r2SCAN run on VZn3Ga3 in R-3m finished: density = 6.96 g/cm³, energy above competing phases = 8 meV/atom, cohesive energy = 2.64 eV/atom, states at Fermi level = 0.25 per eV per atom